Simulation summary

amorphous InGaZnO4 (cooled at 3 K/ps), O atom (bonded to 1 In, 1 Ga and 2 Zn; 2.88 Å from the defect) at an O vacancy holding two H (charge +2; as one H on metal and a hydroxyl; the missing O was bonded to 2 In, 1 Ga and 1 Zn; nearest metals Ga at 1.9 Å, Zn at 2.1 Å, In at 2.3 Å, In at 2.5 Å and Zn at 3.3 Å)
functional: LAK on r2SCAN geometries
remark: such values missed their lab check; a learned potential made the glass
¹⁷O quadrupole coupling constant (C_Q): 1.69 MHz